Simulation summary

We ran r2SCAN on W migration by the vacancy mechanism in ZrC (space group Fm-3m) (on Zr's site, paired with a vacancy of Zr) (remark: not checked against measurements; a lower path may be missing; activation energies built on it missed their lab check) and found that its migration barrier (in all three dimensions) is 6.00 eV and its top of the highest hop in which the guest moves (above the lowest guest-vacancy pair) is 6.00 eV.